{"compound": "cubic Rh (elemental rhodium)", "space_group": "Fm-3m", "system": "random distribution of As on the Rh sublattice, mean over directions with stationary atoms, 12.0 defects for every 100 sites of the host lattice", "method": "PBEsol + Kubo-Greenwood", "residual resistivity [μΩ cm]": 46.8, "residual resistivity per defect concentration [μΩ cm per % of sites]": 3.9}
{"compound": "Cu2Al3", "space_group": "P-3m1", "system": "antisite disorder, long-range order parameter 0.75, where 1 is ordered and 0 random, atoms at rest, averaged over directions", "method": "PBEsol + Kubo-Greenwood", "remark": "not checked against measurements; a cell changed shape, which a film might not allow", "residual resistivity [μΩ cm]": 36.1}
{"compound": "cubic TiN (titanium(III) nitride)", "space_group": "Fm-3m", "system": "random distribution of W on the Ti sublattice, 12.0 defects per 100 lattice sites, i.e. 24% of the Ti sublattice, static lattice, directionally averaged", "method": "LDA + Kubo-Greenwood on PBEsol geometries", "residual resistivity [μΩ cm]": 56.4, "residual resistivity per defect concentration [μΩ cm per % of sites]": 4.7}
{"compound": "CoSi2", "space_group": "Fm-3m", "system": "randomly placed S atoms on Si sites, 2.9 per 100 lattice sites, or 4% of the Si sites, atoms at rest, averaged over directions", "method": "LDA + Kubo-Greenwood on PBEsol geometries", "residual resistivity [μΩ cm]": 11.5, "residual resistivity per defect concentration [μΩ cm per % of sites]": 4.0}
{"compound": "cubic Ir (iridium)", "space_group": "Fm-3m", "system": "random distribution of Hf on the Ir sublattice, mean over directions with stationary atoms, 12.0 defects for every 100 sites of the host lattice", "method": "PBEsol + Kubo-Greenwood", "remark": "spin-orbit coupling, which is left out, would probably raise it", "residual resistivity [μΩ cm]": 44.8, "residual resistivity per defect concentration [μΩ cm per % of sites]": 3.7}
{"compound": "cubic RuAl (ruthenium monoaluminide)", "space_group": "Pm-3m", "system": "random distribution of Zn on the Ru sublattice, 6.1 defects per 100 lattice sites, i.e. 12% of the Ru sublattice, static lattice, directionally averaged", "method": "LDA + Kubo-Greenwood on PBEsol geometries", "residual resistivity [μΩ cm]": 41.0, "residual resistivity per defect concentration [μΩ cm per % of sites]": 6.7}
{"compound": "cubic Ta (elemental tantalum)", "space_group": "Im-3m", "system": "random distribution of Hf on the Ta sublattice, mean over directions with stationary atoms, 3.0 defects for every 100 sites of the host lattice", "method": "r2SCAN + Kubo-Greenwood on PBEsol geometries", "residual resistivity [μΩ cm]": 3.0, "residual resistivity per defect concentration [μΩ cm per % of sites]": 1.0}
{"compound": "amorphous phase of Ru54Si36N10", "system": "static configuration from a melt quench", "method": "r2SCAN + Kubo-Greenwood on PBEsol geometries", "remark": "this method missed its lab check on glasses; quenched so fast that a real film may be bonded otherwise; a learned potential made the glass", "residual resistivity [μΩ cm]": 253}
{"compound": "CuAl2", "space_group": "I4/mcm", "system": "randomly placed Sb atoms on Al sites, 11.9 per 100 lattice sites, or 18% of the Al sites, atoms at rest, averaged over directions", "method": "PBEsol + Kubo-Greenwood", "remark": "not fully relaxed", "residual resistivity [μΩ cm]": 25.3, "residual resistivity per defect concentration [μΩ cm per % of sites]": 2.1}
{"compound": "cubic Cu (copper)", "space_group": "Fm-3m", "system": "random distribution of Hf on the Cu sublattice, mean over directions with stationary atoms, 12.0 defects for every 100 sites of the host lattice", "method": "LDA + Kubo-Greenwood on PBEsol geometries", "residual resistivity [μΩ cm]": 106, "residual resistivity per defect concentration [μΩ cm per % of sites]": 8.8}
{"compound": "NiAl", "space_group": "Pm-3m", "system": "randomly placed Cl atoms on Ni sites, 11.8 per 100 lattice sites, or 24% of the Ni sites, atoms at rest, averaged over directions", "method": "r2SCAN + Kubo-Greenwood on PBEsol geometries", "remark": "the lattice partly rebuilt itself on relaxing; a cell changed shape, which a film might not allow", "residual resistivity [μΩ cm]": 199, "residual resistivity per defect concentration [μΩ cm per % of sites]": 17}
{"compound": "Al", "space_group": "Fm-3m", "system": "randomly placed Pd atoms on Al sites, 2.9 per 100 lattice sites, atoms at rest, averaged over directions", "method": "LDA + Kubo-Greenwood on PBEsol geometries", "residual resistivity [μΩ cm]": 5.2, "residual resistivity per defect concentration [μΩ cm per % of sites]": 1.8}
{"compound": "amorphous Co35Mo65", "system": "melt-quenched, begun with parallel moments, atoms at rest, two spin channels in parallel", "method": "LDA + Kubo-Greenwood on PBEsol geometries", "remark": "the same calculation in PBEsol missed its lab check on glasses; spin mixing could raise it; a learned potential made the glass", "residual resistivity [μΩ cm]": 102}
{"compound": "cubic HfN (hafnium(III) nitride)", "space_group": "Fm-3m", "system": "random distribution of Ru on the Hf sublattice, 12.0 defects per 100 lattice sites, i.e. 24% of the Hf sublattice, static lattice, directionally averaged", "method": "PBEsol + Kubo-Greenwood", "remark": "the true value may be far higher, owing to localization; not fully relaxed", "residual resistivity [μΩ cm]": 452, "residual resistivity per defect concentration [μΩ cm per % of sites]": 38}
{"compound": "amorphous phase of Ru30Al45C25", "system": "static configuration from a melt quench", "method": "PBEsol + Kubo-Greenwood", "remark": "the same calculation in r2SCAN missed its lab check on glasses; the true value may be far higher, owing to localization; some light atoms bonded to each other; not fully relaxed; a learned potential made the glass", "residual resistivity [μΩ cm]": 370}